{"compound": "PdAuSn6Sb2", "space_group": "C2", "system": "(100) surface, 5.8 Å film", "method": "HSE", "electronic density of states near the Fermi level (within about 0.2 eV) [states/eV per atom]": 0.385}
{"compound": "(100)-oriented Ag₄In₅ surface", "space_group": "C2/m, #12", "system": "15.0-Å-thick slab", "method": "r²SCAN", "remark": "doubtful", "electronic density of states near the Fermi level (within about 0.2 eV) [states/eV per atom]": 0.339}
{"compound": "(112̄0)-oriented Cu₆Zn surface", "space_group": "R3̄, #148", "system": "10.1-Å-thick slab", "method": "BEEF-vdW", "electronic density of states near the Fermi level (within about 0.2 eV) [states/eV per atom]": 0.298}
{"compound": "(010)-oriented Ca₅LaN₄ surface", "space_group": "C2/m, #12", "system": "3.6-Å-thick slab", "method": "WC", "electronic density of states near the Fermi level (within about 0.2 eV) [states/eV per atom]": 0.230}
{"compound": "(101̄0)-oriented pentacopper silicide surface", "space_group": "P6̄2m, #189", "system": "11.4-Å-thick slab", "method": "HSE12s", "electronic density of states near the Fermi level (within about 0.2 eV) [states/eV per atom]": 0.268}
{"compound": "Mg2Sc2Pd", "space_group": "I4/mmm", "system": "(110) surface, 6.9 Å film", "method": "optB88-vdW", "remark": "doubtful", "electronic density of states near the Fermi level (within about 0.2 eV) [states/eV per atom]": 0.927}
{"compound": "PdNb2S4Se2", "space_group": "C2/m", "method": "vdW-DF3-opt2", "electronic density of states near the Fermi level (within about 0.2 eV) [states/eV per atom]": 0.175}
{"compound": "Au3AgIn5", "space_group": "I-4m2", "method": "r²SCAN", "electronic density of states near the Fermi level (within about 0.2 eV) [states/eV per atom]": 0.323}
{"compound": "(112̄0)-oriented La₂CuSi surface", "space_group": "R3m, #160", "system": "4.2-Å-thick slab", "method": "GGA-PBEsol", "electronic density of states near the Fermi level (within about 0.2 eV) [states/eV per atom]": 0.963}
{"compound": "ZrPd₂In", "space_group": "Fm3̄m, #225", "method": "GGA-PBEsol", "electronic density of states near the Fermi level (within about 0.2 eV) [states/eV per atom]": 0.662, "average band velocity magnitude at E_F [10⁵ m/s]": 4.133}
{"compound": "(010)-oriented Sc₂ZrNiAu₂Al₃ surface", "space_group": "Amm2, #38", "system": "12.5-Å-thick slab", "method": "r2SCAN+rVV10", "electronic density of states near the Fermi level (within about 0.2 eV) [states/eV per atom]": 0.664}
{"compound": "NiBi4", "space_group": "P4/nbm", "system": "(100) surface, 13.0 Å film", "method": "GGA-PBEsol", "remark": "doubtful", "electronic density of states near the Fermi level (within about 0.2 eV) [states/eV per atom]": 0.556}
{"compound": "LaRhPF", "space_group": "P4/nmm", "system": "(101) surface, 10.7 Å film", "method": "SG4", "electronic density of states near the Fermi level (within about 0.2 eV) [states/eV per atom]": 0.327}
{"compound": "Sc6Si2C", "space_group": "Fm-3m", "method": "HSE", "electronic density of states near the Fermi level (within about 0.2 eV) [states/eV per atom]": 0.808}
{"compound": "CaCo₂P₂", "system": "(100) slab, thickness ≈ 8 Å, indices referred to the ordered cell, Mg substituted for the outermost Ca", "method": "r²SCAN", "electronic density of states near the Fermi level (within about 0.2 eV) [states/eV per atom]": 0.735}
{"compound": "(001)-oriented C54 titanium digermanide surface", "system": "6.5-Å-thick slab", "method": "WC", "electronic density of states near the Fermi level (within about 0.2 eV) [states/eV per atom]": 1.054}